First-principles data

* A15 Mo3Al (#223): DFT-HSE06 electronic DOS in a window of about ±0.4 eV centered on the Fermi energy 0.371 states/eV per atom
* triclinic ordered Zr0.5Ti0.5VSi4 (#1), neutral Vac_{V} center (10-fold site), simulation box of 36 atoms: DFT-r2SCAN electronic DOS in a window of about ±0.4 eV centered on the Fermi energy 0.374 states/eV per atom
* cubic Sc3ZnO (scandium zinc oxide) (#221), F_{O} center, on 1 of 7 sublattice sites: vdW-DF3-opt2 electronic DOS in a window of about ±0.4 eV centered on the Fermi energy 0.514 states/eV per atom
* tetragonal Rh-Pt-Al compound Rh2PtAl (#119), In_{Al} center, on 1 of 8 sublattice sites: DFT-PBEsol electronic DOS in a window of about ±0.4 eV centered on the Fermi energy 0.998 states/eV per atom
* monoclinic Pt3TeS2Se3 (#8): rev-vdW-DF2 electronic DOS in a window of about ±0.4 eV centered on the Fermi energy 0.235 states/eV per atom
* monoclinic ordered Sr0.5Ca0.5N2 (#5): WC electronic DOS in a window of about ±0.4 eV centered on the Fermi energy 0.453 states/eV per atom
* C14 Laves phase NbCo2, Ni_{Co} center (site 1 of 2), on 1 of 24 sublattice sites: DFT-PBEsol electronic DOS in a window of about ±0.4 eV centered on the Fermi energy 1.474 states/eV per atom, spin polarization near EF -4.97 %, net spin magnetisation per cell 6.494 μ_B, maximum local spin moment 0.627 μ_B
* tetragonal Cs2NbBr2I4 (#139), neutral V_{Cs} center, simulation box of 36 atoms: HSE03 electronic DOS in a window of about ±0.4 eV centered on the Fermi energy 0.435 states/eV per atom
* FeB4 (Pnnm), Ni substituting for Fe, 1 in 8: rev-vdW-DF2 electronic DOS in a window of about ±0.4 eV centered on the Fermi energy 0.358 states/eV per atom
* monoclinic Y6P5As (#12), neutral V_{P} center (site 1 of 3), simulation box of 36 atoms: DFT-PBEsol electronic DOS in a window of about ±0.4 eV centered on the Fermi energy 0.217 states/eV per atom
* tetragonal Hf3NbCN2 (#107), Si_{C} center, on 1 of 5 sublattice sites: DFT-r2SCAN electronic DOS in a window of about ±0.4 eV centered on the Fermi energy 0.425 states/eV per atom
* tetragonal La-Ir-Pt-Sn compound La2Ir3PtSn4 (#115), neutral V_{Sn} center (site 3 of 3), simulation box of 30 atoms: DFT-r2SCAN electronic DOS in a window of about ±0.4 eV centered on the Fermi energy 0.611 states/eV per atom
* rhombohedral Pd3NiSb8 (palladium nickel antimonide) (#148), neutral C_{i} center, simulation box of 24 atoms: DFT-HSE06 electronic DOS in a window of about ±0.4 eV centered on the Fermi energy 0.306 states/eV per atom
* cubic Y-Pd compound YPd7 (#225): DFT-r2SCAN (remark: doubtful) electronic DOS in a window of about ±0.4 eV centered on the Fermi energy 1.029 states/eV per atom
* cubic Hf-Au-Cu compound HfAuCu4 (#216), Nb_{Hf} center, on 1 of 4 sublattice sites: DFT-HSE06 electronic DOS in a window of about ±0.4 eV centered on the Fermi energy 0.346 states/eV per atom
* orthorhombic Fe-Cu-In compound FeCu2In4 (#69): DFT-r2SCAN electronic DOS in a window of about ±0.4 eV centered on the Fermi energy 0.325 states/eV per atom, spin polarization near EF -17.46 %, maximum local spin moment 2.296 μ_B
* triclinic ordered Sn0.4Si0.2Ge0.4 (#1), neutral Sn_{i} center, simulation box of 30 atoms: DFT-r2SCAN electronic DOS in a window of about ±0.4 eV centered on the Fermi energy 0.154 states/eV per atom
* triclinic Ca-Zn-Bi compound Ca2Zn2Bi3 (#2), In_{Bi} center (next to 1 Bi, 6 Ca and 1 Zn), on 1 of 12 sublattice sites: DFT (LDA) electronic DOS in a window of about ±0.4 eV centered on the Fermi energy 0.206 states/eV per atom
* TaVGe (P-62m): mBEEF electronic DOS in a window of about ±0.4 eV centered on the Fermi energy 0.381 states/eV per atom, spin polarization near EF -25.94 %, maximum local spin moment 1.427 μ_B
* rhombohedral ScBiFe2O6 (scandium bismuth iron oxide) (#146), Co_{Fe} center (site 2 of 2), 7.14% Co substitution: DFT-PBEsol electronic DOS in a window of about ±0.4 eV centered on the Fermi energy 0.457 states/eV per atom, spin polarization near EF -88.20 %, net spin magnetisation per cell 41 μ_B, maximum local spin moment 3.352 μ_B
* tetragonal Zr-Pt-Ag compound Zr4PtAg (#123), neutral Pt_{Ag} center, simulation box of 24 atoms: r²SCAN+SOC electronic DOS in a window of about ±0.4 eV centered on the Fermi energy 0.623 states/eV per atom
* tetragonal W-Pt-Cu-Ag compound W2Pt6CuAg3 (#107): OFR2 electronic DOS in a window of about ±0.4 eV centered on the Fermi energy 0.628 states/eV per atom
* tetragonal Pt-Au-Cu compound PtAuCu6 (#123), Ni_{Pt} center, on 1 of 4 sublattice sites: DFT-r2SCAN electronic DOS in a window of about ±0.4 eV centered on the Fermi energy 0.287 states/eV per atom
* Cu2ZnAlTe4 (I-42m): DFT-r2SCAN electronic DOS in a window of about ±0.4 eV centered on the Fermi energy 0.450 states/eV per atom
* rhombohedral Sc-Rh-Ni-Zn compound Sc4RhNi2Zn (#166): DFT-HSE06 electronic DOS in a window of about ±0.4 eV centered on the Fermi energy 0.470 states/eV per atom
* monoclinic ordered Zr0.75Ti0.25Te2 (#12), neutral F_{i} center, simulation box of 24 atoms: r²SCAN+D3(BJ) electronic DOS in a window of about ±0.4 eV centered on the Fermi energy 0.277 states/eV per atom
* cubic ScHf6N8 (scandium hafnium nitride) (#225), neutral V_{Hf} center, simulation box of 30 atoms: MVS electronic DOS in a window of about ±0.4 eV centered on the Fermi energy 0.085 states/eV per atom
* tetragonal Rh-Pt compound RhPt2 (#141): OFR2 electronic DOS in a window of about ±0.4 eV centered on the Fermi energy 1.591 states/eV per atom
* tetragonal Ti-Mo-Ga compound Ti2MoGa2 (#127): DFT-PBEsol electronic DOS in a window of about ±0.4 eV centered on the Fermi energy 0.696 states/eV per atom
* monoclinic ordered Ta0.25Nb0.75As0.25P0.75 (#8): r²SCAN-L electronic DOS in a window of about ±0.4 eV centered on the Fermi energy 0.245 states/eV per atom
* Ru3Rh2CoAl6 (Immm): N12 electronic DOS in a window of about ±0.4 eV centered on the Fermi energy 0.469 states/eV per atom
* monoclinic Co-Ni-Cu compound CoNiCu5 (#15): DFT-r2SCAN electronic DOS in a window of about ±0.4 eV centered on the Fermi energy 0.512 states/eV per atom, spin polarization near EF -31.14 %, maximum local spin moment 1.904 μ_B